Simulation summary

* C30H14CuF8O4 (space group P-1): r2SCAN+rVV10 formation energy from the elements -0.37 eV per atom
* YZrAl2 (space group Pmmm, no. 47): DFT (r2SCAN) average net Bader charge per Y atom 1.25 e, average net Bader charge per Zr atom 0.79 e, average net Bader charge per Al atom -1.02 e